{"compound": "tetragonal V5GaGe2(101) slab", "space_group": "#140", "system": "4.3 Å thick film", "method": "DFT-PBEsol", "density of electronic states g(E) within roughly 0.2 eV on either side of the Fermi level [states/eV per atom]": 0.969}
{"compound": "trigonal ZrNb2Si2C5", "space_group": "#156", "system": "phosphorus substituting for silicon (site 2 of 2), substituted fraction x = 1/8", "method": "DFT-r2SCAN", "cell parameter a [angstrom]": 3.277, "unit cell dimension c [angstrom]": 13.99, "avg. dopant–NN distance (4 neighbors) [angstrom]": 1.895, "per-atom volume change ΔV/V_0 [%]": -0.356}
{"compound": "monoclinic titanium", "space_group": "#12", "system": "scandium on a lattice site (site 1 of 2), substituted fraction x = 1/36", "method": "r2SCAN+SOC", "remark": "doubtful: it includes the strain energy of another functional's geometry", "ΔE_sub [eV]": 0.37}
{"compound": "hexagonal Zr5AlSb3", "space_group": "#193", "system": "tin substituting for aluminum, substituted fraction x = 1/4", "method": "DFT-PBEsol", "density of electronic states g(E) within roughly 0.4 eV on either side of the Fermi level [states/eV per atom]": 0.477}
{"compound": "trigonal TiMoSi2C4", "space_group": "#156", "method": "r2SCAN+D3(BJ)-ATM", "density of electronic states g(E) within roughly 0.4 eV on either side of the Fermi level [states/eV per atom]": 0.322}
{"compound": "hexagonal bromide of Millon's base", "system": "sulfur substituting for bromine (11-fold site), substituted fraction x = 1/8", "method": "optPBE-vdW", "M_tot per cell [μB]": 1, "maximum spin magnetic moment on a single atom [μB]": 0.496}
{"compound": "C15 LuRh2", "space_group": "#227", "system": "neutral lutetium-site vacancy, supercell size: 24 atoms", "method": "DFT-HSE06", "density of electronic states g(E) within roughly 0.4 eV on either side of the Fermi level [states/eV per atom]": 0.527}
{"compound": "hexagonal Mg2ZnBN3", "space_group": "#194", "method": "DFT-PBEsol", "G_H [GPa]": 39.77, "aggregate Young's modulus Y (VRH) [GPa]": 107.1, "elastic tensor component C11 [GPa]": 185.2, "elastic tensor component C12 [GPa]": 94.95}